According to LDA, Cd1 Fe1 Rh1 Sc1 (F-43m) (remark: without LO-TO splitting) has a highest zone-center phonon frequency of 226 cm-1.

At the GFN1-xTB (tight binding) level, Ge5Si3 (Cm) (-1% biaxial strain in the (010) plane) (remark: without LO-TO splitting) shows a highest zone-center phonon frequency of 339 cm-1.